compound & symmetry & experiment & method & result \\
\hline
NaGaTe2 & I4/mcm & - & r2SCAN+rVV10 & hydrostatic pressure coefficient of the energy gap -81.6 meV/GPa; calculated band gap volume deformation potential 2.14 eV; calculated direct band gap deformation potential ∂E$_g$,dir/∂ln V 1.77 eV; bulk modulus −V(∂P/∂V) 26.2 GPa \\
triclinic cupric tungstate & - & bulk modulus = 139 GPa & r²SCAN & hydrostatic pressure coefficient of the energy gap -59.5 meV/GPa; calculated band gap volume deformation potential 5.23 eV; calculated direct band gap deformation potential ∂E$_g$,dir/∂ln V 4.79 eV; d ln μ/d ln V of the magnetic moment μ 0.17; bulk modulus −V(∂P/∂V) 87.9 GPa \\
cubic perovskite potassium trifluoromanganate & - & bulk modulus = 63.22 GPa (perovskite, single crystal, 298 K, isothermal, ultrasonic pulse) & r2SCAN+U & hydrostatic pressure coefficient of the energy gap -14.9 meV/GPa; calculated band gap volume deformation potential 1.03 eV; calculated direct band gap deformation potential ∂E$_g$,dir/∂ln V 0.69 eV; d ln μ/d ln V of the magnetic moment μ 0.08; bulk modulus −V(∂P/∂V) 69.2 GPa \\
K$_2$AgAs & Cmcm & - & r2SCAN+rVV10 & hydrostatic pressure coefficient of the energy gap 4.3 meV/GPa; calculated band gap volume deformation potential -0.11 eV; calculated direct band gap deformation potential ∂E$_g$,dir/∂ln V 0.45 eV; bulk modulus −V(∂P/∂V) 25.0 GPa \\
strontium tin oxide & R$\bar{3}$c & - & r²SCAN & hydrostatic pressure coefficient of the energy gap 69.3 meV/GPa; calculated band gap volume deformation potential -11.3 eV; calculated direct band gap deformation potential ∂E$_g$,dir/∂ln V -11.8 eV; bulk modulus −V(∂P/∂V) 163 GPa \\
InO2H & Pnnm & - & r²SCAN & hydrostatic pressure coefficient of the energy gap 41.3 meV/GPa; calculated band gap volume deformation potential -7.26 eV; calculated direct band gap deformation potential ∂E$_g$,dir/∂ln V -7.26 eV; bulk modulus −V(∂P/∂V) 176 GPa \\
Li$_7$TaO$_6$ & R3 & - & r²SCAN & hydrostatic pressure coefficient of the energy gap 13.3 meV/GPa; calculated band gap volume deformation potential -1.37 eV; calculated direct band gap deformation potential ∂E$_g$,dir/∂ln V -2.28 eV; bulk modulus −V(∂P/∂V) 103 GPa \\
CeScS$_3$ & Pnma & - & r²SCAN & hydrostatic pressure coefficient of the energy gap -18.8 meV/GPa; calculated band gap volume deformation potential 1.43 eV; calculated direct band gap deformation potential ∂E$_g$,dir/∂ln V 1.10 eV; d ln μ/d ln V of the magnetic moment μ 0.18; bulk modulus −V(∂P/∂V) 76.3 GPa \\
Rb$_3$TeF & Pm$\bar{3}$m & - & r2SCAN+rVV10 & hydrostatic pressure coefficient of the energy gap 182 meV/GPa; calculated band gap volume deformation potential -4.10 eV; calculated direct band gap deformation potential ∂E$_g$,dir/∂ln V -4.10 eV; bulk modulus −V(∂P/∂V) 22.5 GPa \\
La3NiSiS7 & P1 & - & r²SCAN & hydrostatic pressure coefficient of the energy gap -12.5 meV/GPa; calculated band gap volume deformation potential 0.82 eV; calculated direct band gap deformation potential ∂E$_g$,dir/∂ln V 0.66 eV; d ln μ/d ln V of the magnetic moment μ 0.40; bulk modulus −V(∂P/∂V) 65.8 GPa \\
Ba$_2$ZrOSe$_3$ & Immm & - & r2SCAN+rVV10 & hydrostatic pressure coefficient of the energy gap -14.1 meV/GPa; calculated band gap volume deformation potential 0.93 eV; calculated direct band gap deformation potential ∂E$_g$,dir/∂ln V 0.93 eV; bulk modulus −V(∂P/∂V) 66.4 GPa \\
YGaTe$_3$ & Ama2 & - & r2SCAN+rVV10 & hydrostatic pressure coefficient of the energy gap -102 meV/GPa; calculated band gap volume deformation potential 1.68 eV; calculated direct band gap deformation potential ∂E$_g$,dir/∂ln V 0.30 eV; bulk modulus −V(∂P/∂V) 16.6 GPa \\